Calculated properties

WNi2 (P6/mmm), (10-10)-oriented surface, film 14.0 angstroms in thickness; LDA; DOS within ~0.2 eV of E_F: 0.842 states/eV per atom
Cu2P (Fm-3m); BLYP; DOS within ~0.2 eV of E_F: 0.395 states/eV per atom; Fermi-surface average of v_F: 7.685 10⁵ m/s
ScIrGa2, (110) film, about 8 Å thick (on the ordered crystal's own axes); LDA; DOS within ~0.2 eV of E_F: 0.600 states/eV per atom
TiTaMo2 (P4mm); LDA; DOS within ~0.2 eV of E_F: 1.048 states/eV per atom; Fermi-surface average of v_F: 4.407 10⁵ m/s
BaZnGe, (11-20) film, ~9 Å thick; PBEsol; DOS within ~0.2 eV of E_F: 0.184 states/eV per atom
Ag3Zn3Al (P63/m), (0001)-oriented surface, film 4.4 angstroms in thickness; HSE06 (remark: doubtful); DOS within ~0.2 eV of E_F: 0.457 states/eV per atom
Ta5WMo4 (P4/mmm), (110)-oriented surface, film 6.8 angstroms in thickness; r2SCAN+D3(BJ) (remark: doubtful); DOS within ~0.2 eV of E_F: 0.898 states/eV per atom
Pd4Au5 (I4/mmm), (100)-oriented surface, film 12.8 angstroms in thickness; HSE03 (remark: doubtful); DOS within ~0.2 eV of E_F: 0.390 states/eV per atom
WRhPt (I4mm), (110) surface, 3.9 Å film; PBEsol (remark: doubtful); DOS within ~0.2 eV of E_F: 1.003 states/eV per atom
Zr2RuZn (P4/mmm), (110)-oriented surface, film 4.6 angstroms in thickness; HSE06; DOS within ~0.2 eV of E_F: 0.878 states/eV per atom
Pd2NiGe4 (R-3m); HISS; DOS within ~0.2 eV of E_F: 0.284 states/eV per atom
FeRhSe2 (P-4m2), sheet, 2-layer slab; LDA; DOS within ~0.2 eV of E_F: 0.441 states/eV per atom
Zr3O2 (R-3c), (10-11)-oriented surface, film 9.2 angstroms in thickness; r2SCAN+D3(BJ); DOS within ~0.2 eV of E_F: 0.547 states/eV per atom
MgYPt2 (P4/mmm), (110)-oriented surface, film 9.8 angstroms in thickness; HSE12+SOC; DOS within ~0.2 eV of E_F: 0.258 states/eV per atom
SrTl3 (Pm-3m); HSE06; DOS within ~0.2 eV of E_F: 0.546 states/eV per atom; Fermi-surface average of v_F: 9.541 10⁵ m/s
HfSnS2 (R-3m); PBEsol; DOS within ~0.2 eV of E_F: 0.431 states/eV per atom; Fermi-surface average of v_F: 7.056 10⁵ m/s; G_VRH: 20.21 GPa; isotropic Young's modulus in the Voigt–Reuss–Hill (VRH) scheme: 54.43 GPa; elastic constant C11: 112.2 GPa; elastic constant C12: 35.59 GPa
MoReSe4 (Pmmn), sheet, 4-layer slab; r2SCAN+D3(BJ); DOS within ~0.2 eV of E_F: 0.457 states/eV per atom
Au3InSbBi (P21/m), (001) surface, 8.8 Å film; r2SCAN; DOS within ~0.2 eV of E_F: 0.380 states/eV per atom
MnAl3, (100) film, ~9 Å thick, outermost Al replaced by Ga; r2SCAN; DOS within ~0.2 eV of E_F: 0.399 states/eV per atom; electron spin polarization in an energy window around E_F: 29.59 %; max. atomic spin moment m_s: 4.061 μ_B
Ni2Si (Pmmn), (010)-oriented surface, film 7.5 angstroms in thickness; MGGAC; DOS within ~0.2 eV of E_F: 0.584 states/eV per atom
Y2InSn2 (P4/mbm), (100) surface, 11.6 Å film; LDA (remark: doubtful); DOS within ~0.2 eV of E_F: 0.497 states/eV per atom
Hf2TiAl3 (P63/mmc), (10-10)-oriented surface, film 9.2 angstroms in thickness; PBEsol; DOS within ~0.2 eV of E_F: 0.989 states/eV per atom
BaCuCrAs2 (I-4m2); WC; DOS within ~0.2 eV of E_F: 0.439 states/eV per atom; electron spin polarization in an energy window around E_F: 95.10 %; max. atomic spin moment m_s: 3.138 μ_B
Ba2AuSi (R3m), (11-20)-oriented surface, film 8.9 angstroms in thickness; r2SCAN; DOS within ~0.2 eV of E_F: 0.593 states/eV per atom
Sc4RhPd2Ga (R-3m), (10-10) surface, 4.0 Å film; HISS; DOS within ~0.2 eV of E_F: 0.474 states/eV per atom
MnFe2Ni (I4/mmm), (100)-oriented surface, film 3.5 angstroms in thickness; PBEsol; DOS within ~0.2 eV of E_F: 1.064 states/eV per atom; electron spin polarization in an energy window around E_F: -65.75 %; max. atomic spin moment m_s: 3.755 μ_B
Au3Ag3Al2 (P-62m), (10-10)-oriented surface, film 12.5 angstroms in thickness; PBEsol; DOS within ~0.2 eV of E_F: 0.301 states/eV per atom
ZrMo2SiC4 (P3m1), (11-20)-oriented surface, film 3.4 angstroms in thickness; HSE06; DOS within ~0.2 eV of E_F: 0.436 states/eV per atom
La2RhSe (R-3m); r2SCAN+SOC; DOS within ~0.2 eV of E_F: 0.614 states/eV per atom; Fermi-surface average of v_F: 4.045 10⁵ m/s
In5N2P2Sb (I-4m2), (100)-oriented surface, film 7.8 angstroms in thickness; LDA; DOS within ~0.2 eV of E_F: 0.111 states/eV per atom
YRhIn (P-62m); r2SCAN; DOS within ~0.2 eV of E_F: 0.618 states/eV per atom
PtCuAl, (110) film, ~8 Å thick, outermost Cu replaced by Ni; LDA (remark: doubtful); DOS within ~0.2 eV of E_F: 0.606 states/eV per atom